Simulation summary

Task: estimate the GGA-PBEsol result for the Fe_n cluster (n = 2) on silylated α-cristobalite SiO₂(101) (OSiMe3 coverage 2.4 nm⁻², OH coverage 2.4 nm⁻²) (lowest-energy isomer identified, without surface reaction) (remark: the same calculation in r2SCAN+rVV10 missed its lab check; may include a change of the surface itself; an atom lies within the surface; rests on an intact structure that is metastable against reacting with the surface; the flat form isn't level).
Answer: per-atom dissociation energy of the supported cluster into isolated adatoms 1.32 eV, E_detach (one atom to an isolated adatom) 2.64 eV, formation energy per metal atom (reference: bulk metal) 3.68 eV and binding energy per atom relative to free atoms (positive = bound) 1.98 eV

Task: estimate the HSE06+D3(BJ)//r2SCAN+rVV10 result for a 4-atom Sn cluster on bare GaAs(110) (lowest form found, unreacted with the surface) (remark: the same calculation in r2SCAN+rVV10 missed its lab check; the flat form isn't level).
Answer: per-atom dissociation energy of the supported cluster into isolated adatoms 0.45 eV, binding energy per atom relative to free atoms (positive = bound) 3.18 eV and reaction energy for dissociation into adsorbed fragments of 2 and 2 atoms 0.67 eV

Task: estimate the GGA-PBEsol result for a 6-atom Nb cluster supported on H-covered Ru(0001) (one full layer of H, all in fcc hollows) (lowest-energy isomer identified, without surface reaction) (remark: the same calculation in r2SCAN+rVV10 missed its lab check; a larger cell may hold a lower, longer shape; rests on an intact structure that is metastable against reacting with the surface; a cluster reacted with the surface in this method).
Answer: per-atom dissociation energy of the supported cluster into isolated adatoms 0.35 eV, E_detach (one atom to an isolated adatom) 1.05 eV, formation energy per metal atom (reference: bulk metal) 1.26 eV, reaction energy for dissociation into adsorbed fragments of 4 and 2 atoms 2.25 eV and reaction energy for dissociation into adsorbed fragments of 3 and 3 atoms 2.08 eV

Q: What does rev-vdW-DF2 give for Ir_3 supported on CH₃-passivated Si(111), every top-layer Si atom capped by a single CH₃ (lowest-energy isomer identified, without surface reaction) (remark: the same calculation in r2SCAN+rVV10 missed its lab check; may include a change of the surface itself; an atom lies within the surface; includes the cost of raising sunken adatoms to the surface; rests on an intact structure that is metastable against reacting with the surface)?
A: The per-atom dissociation energy of the supported cluster into isolated adatoms is -2.29 eV.

Task: estimate the GGA-PBEsol result for a 2-atom Ta nanocluster on β-Si₃N₄(101̄0) whose surface holds 4.5 NH₂ and 4.5 NH per nm² (lowest-energy isomer identified, without surface reaction) (remark: the same calculation in r2SCAN+rVV10 missed its lab check; may include a change of the surface itself; rests on an intact structure that is metastable against reacting with the surface).
Answer: per-atom dissociation energy of the supported cluster into isolated adatoms 2.08 eV, E_detach (one atom to an isolated adatom) 4.16 eV, formation energy per metal atom (reference: bulk metal) 4.82 eV and binding energy per atom relative to free atoms (positive = bound) 4.11 eV

Task: estimate the GGA-PBEsol result for a 3-atom Ru cluster on hydroxylated monoclinic HfO₂(1̄11), with 2.3 terminal OH and 2.3 bridging OH per nm² (lowest-energy isomer identified, without surface reaction) (remark: the same calculation in r2SCAN+rVV10 missed its lab check; the intact adatom is only metastable; rests on an intact structure that is metastable against reacting with the surface).
Answer: per-atom dissociation energy of the supported cluster into isolated adatoms 0.98 eV and E_detach (one atom to an isolated adatom) 1.57 eV